{"formula": "LiNi2O4", "sg": "P2/m", "xc": "r2SCAN+U", "mass density [g cm⁻³]": 4.73, "decomposition energy ΔEd (compound minus competing phases) [meV/atom]": 45}
{"formula": "CsCaYCl6", "sg": "P312", "xc": "GGA-PBE", "mass density [g cm⁻³]": 2.33, "decomposition energy ΔEd (compound minus competing phases) [meV/atom]": -15, "cohesion energy [eV atom⁻¹]": 4.08}
{"formula": "Sr2NiRuO6", "sg": "I4/m", "xc": "r2SCAN+U", "mass density [g cm⁻³]": 5.96, "decomposition energy ΔEd (compound minus competing phases) [meV/atom]": 8, "DOS at EF [per eV per atom]": 0.48}
{"formula": "HoVO4 (holmium vanadate)", "sg": "I41/amd", "xc": "r²SCAN", "mass density [g cm⁻³]": 5.91, "decomposition energy ΔEd (compound minus competing phases) [meV/atom]": -196}